| compound | case | functional | remark | result |
|---|---|---|---|---|
| a-Ga2O3 | reaction Ga-O + H2S → Ga-SH + H-O of one molecule with one Ga-O bond, for cleavage of one 1.91 Å bond selected for a low transition-state energy, where the attacked Ga has 5 O neighbors and the departing O has 3 Ga neighbors, with angles of 120° and 121° to the bond at that O | r2SCAN+rVV10 | a learned potential made the glass | ΔE_ZPE (free gas + empty glass → pre-reactive complex) 0.11 eV |
| amorphous WO3 | reaction W-O + HBr → W-Br + H-O of one molecule with one W-O bond, at one 1.91 Å bond picked as typical, with the attacked W bonded to 5 O, and the leaving O to 2 W at an angle of 108° to the bond | r2SCAN+rVV10 | a learned potential made the glass; its cells are open ones, with large voids | ΔE_ZPE (free gas + empty glass → pre-reactive complex) 0.03 eV |
| a-Zn2SiO4 | reaction Zn-O + CH3OH → Zn-OCH3 + H-O of one molecule with one Zn-O bond, one bond, 2.05 Å, low-TS and low-product site, attacked Zn: 4 O, leaving O: 1 Si, 2 Zn, at 121° and 122° to the bond | r2SCAN+rVV10 | a learned potential made the glass; other bonds change too; the energy may include a settling of the glass | ΔE_ZPE (free gas + empty glass → pre-reactive complex) 0.11 eV; change in zero-point energy from the isolated gas molecule and empty glass to the transition state -0.05 eV; zero-point energy correction to the reaction energy (relative to the free gas and the empty glass) 0.07 eV |
| amorphous HfSiO4 | reaction Si-O + H2S → Si-SH + H-O of one molecule with one Si-O bond, at one 1.63 Å bond picked for a low transition state, with the attacked Si bonded to 4 O, and the leaving O to 1 Si and 1 Hf at an angle of 121° to the bond | r2SCAN+rVV10 | a learned potential made the glass; other bonds change too | ΔE_ZPE (free gas + empty glass → pre-reactive complex) 0.09 eV; zero-point energy correction to the reaction energy (relative to the free gas and the empty glass) 0.13 eV |